Computed values

Within r2SCAN meta-GGA, zinc substituting for gold (Zn_Au) in tetragonal V2MoAu (space group P4/mmm) (1 in 8) is found to have a substitution energy of -0.01 eV.

I substituting for S (3-fold site) in LaCuS2 (space group P21/c) (1 in 16) was studied in HSE06 hybrid DFT, where its substitution energy equals 2.16 eV.

Within HSE06 hybrid DFT, mercury substituting for aluminum (Hg_Al) in orthorhombic Ga3AlN2P2 (space group Amm2) (1 in 4) (remark: doubtful: it includes the strain energy of another functional's geometry) is found to have a substitution energy of 3.56 eV.

Zinc substituting for nickel (Zn_Ni) in cubic Ni4CuIn (space group F-43m) (1 in 16) was studied in rSCAN (remark: not the ground state; doubtful: it includes the strain energy of another functional's geometry), where its substitution energy equals -0.18 eV.